Simulation summary

Formula; Symmetry; Theory; Formation energy per atom [eV per atom]
Tl6Si5; R-3c; r²SCAN+D3(BJ)-ATM; 0.52
stannite Cu2HgSiTe4; -; LDA; -0.05
Ge3SSe2; C2/c, no. 15; BEEF-vdW; -0.21
CsCuS; Cmcm, no. 63; PET-OMat-S (machine-learned potential); -0.79